Q: What does HSE06 hybrid DFT give for Ba2IrMgO6 (Fm-3m, cubic)?
A: The calculated band gap is 1.6 eV.

Task: estimate the HSE06 hybrid DFT result for BaMg2O3 (Immm, orthorhombic).
Answer: calculated band gap 4.7 eV

Task: estimate the DFT (PBEsol) result for Ga2Mn2Si2Sn3 (I4/mmm, tetragonal).
Answer: calculated band gap 0.0 eV

Task: estimate the DFT (PBEsol) result for Cr2FeP3 (Pnma, orthorhombic).
Answer: calculated band gap 0.0 eV